{"compound": "freestanding Hf0.5Zr0.5O2 membrane with (101) faces and 5 cation layers, derived from the tetragonal P42/nmc polymorph", "system": "3 NH3 adsorbed on each side of the slab per 45 Å² cell, Hf and Zr on alternating planes, indexed to a 3.6 × 3.6 × 5.2 Å bulk cell", "method": "r2SCAN+rVV10", "remark": "not checked against measurements; it may have no barrier to the lower form; sensitive to the arrangement of H; only metastable; the k-mesh can miss a band edge", "bulk-referenced EA on the higher-vacuum-level side of the slab [eV]": 0.40, "electron affinity measured from the bulk E_C to the lower of the two surface vacuum levels [eV]": 0.32}